Computed values

PBEsol+D3 run on ordered Sr2ZnSb0.5As0.5Bi in Cm, monoclinic (remark: doubtful: it includes the strain energy of another functional's geometry) finished: E_mix (ref. Sr2ZnAsBi and Sr2ZnSbBi, both Cmc21) = 12.83 meV/atom